| Compound | Case | Functional | Mean bond length at O sites [angstrom] |
|---|---|---|---|
| 6.25 cat% Al-doped t-ZrO2 (P42/nmc) with charge-compensating vacancies on 1.56% of the oxygen sites and dopants filling, one after another, neighboring cation layers normal to the polar-phase b axis | Zr30Al2O63 supercell, zero stress | r2SCAN+rVV10 | 2.121 |